| compound | functional | remark | result |
|---|---|---|---|
| H_i defect in amorphous In-Ga-Zn oxide, cation ratio In:Ga:Zn = 1:1:4 | HISS | a learned potential made the glass; not checked against measurements | standard deviation over sites of the lowest single-hop barrier (charge +1, the proton moves to another O) 0.28 eV |
| two H trapped at one O vacancy in amorphous In–Ga–Zn–O with an In:Ga:Zn cation ratio of 3:1:2 | DFT-r2SCAN | a learned potential made the glass; not checked against measurements; in r2SCAN it would probably ionise first at some sites | standard deviation over sites of the lowest single-hop barrier (charge 0, H moves among the metals) 0.35 eV |
| O vacancy in low-density a-InGaZnO4 (density 5.24 g/cm³) | HSE06 (relaxed in HSE06) | a learned potential made the glass; not checked against measurements | standard deviation over sites of the lowest single-hop barrier (charge +2, the vacancy moves) 0.30 eV |
| an O vacancy in amorphous In-Ga oxide (In:Ga = 2:1) | DFT-r2SCAN | a learned potential made the glass; not checked against measurements | standard deviation over sites of the lowest single-hop barrier (charge +2, the vacancy moves) 0.34 eV |
| substitutional hydrogen on an oxygen site, H_O, in amorphous indium gallium zinc oxide (In:Ga:Zn = 4:1:1) | DFT-r2SCAN | a learned potential made the glass; not checked against measurements; in r2SCAN it would probably ionise first at some sites | standard deviation over sites of the lowest single-hop barrier (charge +1, from H on metal to a hydroxyl) 0.24 eV; standard deviation over sites of the lowest single-hop barrier (charge +1, H moves among the metals) 0.73 eV |
| two H trapped at one O vacancy in amorphous In–Ga–Zn–O with an In:Ga:Zn cation ratio of 1:2:1 | HSE06 (relaxed in HSE06) | a learned potential made the glass; not checked against measurements; a larger cell would probably lower r2SCAN's barrier at some sites | standard deviation over sites of the lowest single-hop barrier (charge 0, from two H on metals to H2) 0.24 eV |